| crystal | symmetry | case | method | ΔE_sub [eV] |
|---|---|---|---|---|
| triclinic Pt2CuS4 | P-1, No. 2 | iodine-on-sulfur substitution (IS) (next to 2 Cu and 2 Pt), 1-in-24 replacement | MACE-MPA-0 (machine-learned potential) | 0.50 |
| tetragonal ordered Sr0.5Ca0.5Ag | P4/mmm, No. 123 | potassium-on-strontium substitution (KSr), 1-in-8 replacement | DFT (r2SCAN) | 0.80 |
| wolframite-type scandium niobate | - | barium-on-scandium substitution (BaSc), 1-in-4 replacement | r²SCAN+D3(BJ) | 5.55 |
| hexagonal Ni3In | P63/mmc, No. 194 | lead-on-indium substitution (PbIn), 1-in-6 replacement | SevenNet-0 (machine-learned potential) | 0.80 |